{"compound": "Zr2Ge3", "space_group": "Pmmn, no. 59", "method": "r2SCAN", "total magnetic moment per atom [μB per atom]": 0.00}
{"compound": "Zn24Be3S26", "space_group": "Cm, no. 8", "method": "r2SCAN", "total magnetic moment per atom [μB per atom]": 0.00}
{"compound": "Zr5N6", "space_group": "Cmcm, no. 63", "method": "r2SCAN", "total magnetic moment per atom [μB per atom]": 0.00}
{"compound": "Be3Al2Si6O18 beryl", "method": "r2SCAN", "total magnetic moment per atom [μB per atom]": 0.00}
{"compound": "KTh2(AsO4)3", "space_group": "C2/c", "method": "r2SCAN", "total magnetic moment per atom [μB per atom]": 0.00}
{"compound": "Ta48CrSi15", "space_group": "P1, no. 1", "method": "r2SCAN", "total magnetic moment per atom [μB per atom]": 0.00}
{"compound": "Ca3Al2As2Se2", "space_group": "R-3m, no. 166", "method": "r2SCAN+rVV10", "total magnetic moment per atom [μB per atom]": 0.00}
{"compound": "Li2MgMo6Se8", "space_group": "P1", "method": "r2SCAN", "total magnetic moment per atom [μB per atom]": 0.00}
{"compound": "Cs3Sc6O4N4", "space_group": "P21/m, no. 11", "method": "r2SCAN+rVV10", "total magnetic moment per atom [μB per atom]": 0.00}
{"compound": "Ni8Zn3GeSi12", "space_group": "F-43m, no. 216", "method": "r2SCAN", "total magnetic moment per atom [μB per atom]": 0.00}
{"compound": "PuOTe", "space_group": "P4/nmm", "method": "r2SCAN", "total magnetic moment per atom [μB per atom]": 0.00}
{"compound": "BaMn2Sb2", "space_group": "I4/mmm, no. 139", "method": "r2SCAN+rVV10", "total magnetic moment per atom [μB per atom]": 0.00}
{"compound": "Zr9Pb2C8", "space_group": "P-3m1", "method": "r2SCAN", "total magnetic moment per atom [μB per atom]": 0.00}
{"compound": "Ti4Al3Si5", "space_group": "Amm2", "method": "r2SCAN", "total magnetic moment per atom [μB per atom]": 0.00}
{"compound": "Lu7YInAl7O24", "space_group": "P-1, no. 2", "method": "PBE0", "total magnetic moment per atom [μB per atom]": 0.00}
{"compound": "BaSrLaAlO5", "space_group": "Pbcm, no. 57", "method": "HSE06", "total magnetic moment per atom [μB per atom]": 0.00}